Calculated properties

amorphous InGaZnO4 (cooled at 270 K/ps), O atom (bonded to 2 Ga and 1 Zn; to 1 In, 2 Ga and 1 Zn without the defect; 2.09 Å from the defect) at interstitial H (charge +1; as a hydroxyl; nearest metals Zn at 2.4 Å, Zn at 2.5 Å, Ga at 2.6 Å, In at 2.8 Å and Zn at 2.8 Å) / r²SCAN (remark: such values missed their lab check; a learned potential made the glass; includes a lasting rearrangement of the glass) / ¹⁷O C_Q: 3.82 MHz / EFG tensor asymmetry: 0.71
non-crystalline In-Ga oxide of metal composition In:Ga = 1:1, O atom (bonded to 1 In and 2 Ga at 1.78 to 2.05 Å), defect-free, quenched sample 1 / r2SCAN with semicore states (remark: such values missed their lab check; a learned potential made the glass) / ¹⁷O C_Q: -4.28 MHz